r2SCAN+rVV10 gives the reaction O-H* + CoCp2 → O-Co(C5H5)* + CpH (CoCp2 = bis(cyclopentadienyl)cobalt) at a full inhibitor layer of bis(dimethylamino)dimethylsilane (bound by SiMe2(NMe2)2 + H* → SiC4H12N* + C2H7N; 2.1 per nm²) on amorphous SiO2 film surface with an areal OH density of 4.1/nm² (surface cell area 1.45 nm²) (remark: not checked against measurements; one patch of a glass that a learned potential made; the slab has a lower form) a ΔE‡ relative to the separated reactants of 1.86 eV, an activation barrier relative to the adsorbed state of 2.58 eV, a shift of the transition-state energy by the inhibitor, inhibited less uninhibited surface, each at its best site of 1.84 eV, an energy change of reaction from isolated reactants to adsorbed products of 0.40 eV and a ΔEr for non-interacting reactants going to non-interacting products of 1.15 eV.
optB88-vdW//r2SCAN+rVV10 gives the reaction Hf(MeCp)2Me(OMe) → C14H19HfO* + H* (by C-H scission; Hf(MeCp)2Me(OMe) = methoxo(methyl)bis(methylcyclopentadienyl)hafnium) at a full inhibitor layer of ethanol (bound by EtOH → C2H5O* + ½ H2; 5.7 per nm²) on clean Ru(0001) surface (surface cell area 1.57 nm²) (remark: not checked against measurements; an unconfirmed saddle) a ΔE‡ relative to the separated reactants of 1.02 eV, an activation barrier relative to the adsorbed state of 1.86 eV and a shift of the transition-state energy by the inhibitor, inhibited less uninhibited surface, each at its best site of 2.60 eV.
rev-vdW-DF2//r2SCAN+rVV10 gives the reaction [C2H3O2]* + Hf(NEtMe)4 → NEtMe* + [C2H3O2]Hf(NEtMe)3 (Hf(NEtMe)4 = tetrakis(ethylmethylamido)hafnium) at a full inhibitor layer of acetic acid (bound by AcOH + NH2* → C2H3O2* + NH3; 4.3 per nm²) on a-Si3N4 with an areal density of 4.3 per nm² for NH2 and 4.3 per nm² for NH (surface cell area 1.16 nm²) (remark: not checked against measurements; from a constrained structure, not a true saddle; its edge-sharing tetrahedra may be unusually reactive; one patch of a glass that a learned potential made; the slab has a lower form) a ΔE‡ relative to the separated reactants of 1.91 eV.
HSE06-D3(BJ)//r2SCAN+rVV10 gives the reaction [C4H10O3P]H* + Hf(NMe2)4 → [C4H10O3P]Hf(NMe2)3* + HNMe2 (Hf(NMe2)4 = tetrakis(dimethylamido)hafnium) at a full inhibitor layer of butylphosphonic acid (bound by BuPO3H2 + OH* → PC4H10O3* + H2O; 4.5 per nm²), less one molecule per cell, on hydroxylated monoclinic ZrO2 (-111) surface with a bridging OH density of 4.5 nm⁻² (surface cell area 1.33 nm²) (remark: not checked against measurements; the reference layer relaxed to a lower form; the top may be a constrained point on the way into the layer) a ΔE‡ relative to the separated reactants of -0.72 eV.